NiSiAs (space group F-43m), (110) surface, 5.9 Å film
functional: PET-OMat-S (machine-learned potential)
surface energy: 0.7 J/m²

CSi2 (space group P3m1), (11-20) surface plane, 8.0 Å thin film
functional: GGA-PBEsol
surface energy: 1.5 J/m²

CoFe (space group R-3m), (11-20) surface plane, 7.4 Å thin film
functional: GGA-PBEsol
surface energy: 2.8 J/m²

rock salt NiO, (110) surface plane, 7.2 Å thin film
functional: rigid-ion Morse (force field)
surface energy: 2.1 J/m²

Al3P2As (space group P3m1), (11-20) surface plane, 7.8 Å thin film
functional: PET-MAD-S 1.6 (machine-learned potential)
surface energy: 0.9 J/m²

D019 Ti3Sn, (0001) surface plane, 4.8 Å thin film
functional: GGA-PBE
surface energy: 1.5 J/m²

CuH2 (space group P4_2/mnm), (100) surface plane, 12.5 Å thin film
functional: PET-MAD-S 1.6 (machine-learned potential)
surface energy: 0.3 J/m²

Zr2CN (space group R-3m), (11-20) surface, 6.5 Å film
functional: GGA-PBEsol
surface energy: 3.2 J/m²

TiNbAl4 (space group Amm2), (010) surface, 5.9 Å film
functional: PET-OMat-S (machine-learned potential)
surface energy: 1.9 J/m²

BaZrS3 (space group P3m1), (11-20) surface plane, 4.5 Å thin film
functional: GGA-PBEsol
surface energy: 0.3 J/m²

6R-CaSi2 (space group R-3m), (11-20) surface plane, 9.7 Å thin film
functional: GGA-PBE
surface energy: 0.9 J/m²

Ti2CO2 (space group I-4m2), (100) surface, 6.5 Å film
functional: GGA-PBEsol
surface energy: 0.0 J/m²

WN (space group P6_3mc), (10-10) surface plane, 5.0 Å thin film
functional: PET-MAD-S 1.6 (machine-learned potential)
surface energy: 0.7 J/m²

Pt2AgZn (space group P4/mmm), (110) surface plane, 6.1 Å thin film
functional: GGA-PBE
surface energy: 1.4 J/m²

ordered In0.5Ga0.5Sb (space group P3m1), (11-20) surface plane, 6.7 Å thin film
functional: GGA-PBEsol
surface energy: 0.4 J/m²

rock salt CsCl (space group Fm-3m), (001) surface plane, 6.9 Å thin film
functional: r2SCAN+D3(BJ)
surface energy: 0.1 J/m²

Pd2Ni5 (space group C2/m), (100) surface, 12.5 Å film
functional: MEAM (force field)
surface energy: 1.8 J/m²

ZnO, (10-10) surface plane, 5.6 Å thin film
functional: LDA+U
remark: doubtful: it includes the strain energy of another functional's geometry
surface energy: 1.1 J/m²

NaTl (space group Pm-3m), (110) surface plane, 16.3 Å thin film
functional: GGA-PBE
surface energy: 0.3 J/m²

AuPdSn2 (space group P-3m1), (11-20) surface, 6.3 Å film
functional: PET-OMat-S (machine-learned potential)
surface energy: 0.6 J/m²

hcp Hf (space group P6_3/mmc), (11-20) surface plane, 9.6 Å thin film
functional: r²SCAN
remark: doubtful: it includes the strain energy of another functional's geometry
surface energy: 2.0 J/m²

NbAs (space group I4_1md), (110) surface plane, 3.6 Å thin film
functional: PET-OMat-S (machine-learned potential)
surface energy: 1.6 J/m²

L12 Fe3Ni, (111) surface plane, 4.0 Å thin film
functional: GGA-PBE
remark: doubtful: it includes the strain energy of another functional's geometry
surface energy: 2.1 J/m²

Pb3Se2Te (space group C2/c), (010) surface, 6.6 Å film
functional: rev-vdW-DF2
remark: doubtful: it includes the strain energy of another functional's geometry
surface energy: 0.6 J/m²

AuPdZn2 (space group Fm-3m), (110) surface, 8.8 Å film
functional: GGA-PBEsol
remark: doubtful: it includes the strain energy of another functional's geometry
surface energy: 1.2 J/m²

TaVO5 (space group P2_1/m), (010) surface plane, 5.6 Å thin film
functional: rSCAN
remark: doubtful: it includes the strain energy of another functional's geometry
surface energy: 0.6 J/m²

In2GaSbAs2 (space group P3m1), (11-20) surface plane, 8.6 Å thin film
functional: PW91
remark: doubtful: it includes the strain energy of another functional's geometry
surface energy: 0.3 J/m²

MgY2C2 (space group P-6m2), (11-20) surface plane, 3.7 Å thin film
functional: LDA
remark: doubtful: it includes the strain energy of another functional's geometry
surface energy: 1.0 J/m²

Mo6C5 (space group C2/m), (110) surface, 4.4 Å film
functional: MACE-MPA-0 (machine-learned potential)
surface energy: 2.3 J/m²

CoCu (space group C2/m), (100) surface, 16.5 Å film
functional: PET-OMat-S (machine-learned potential)
surface energy: 1.6 J/m²

RuRhAl2 (space group P4/mmm), (110) surface plane, 6.3 Å thin film
functional: PET-OMat-S (machine-learned potential)
surface energy: 2.0 J/m²

BiSbO4 (space group Cmmm), (010) surface plane, 11.2 Å thin film
functional: PBE+D4
remark: doubtful: it includes the strain energy of another functional's geometry
surface energy: 0.6 J/m²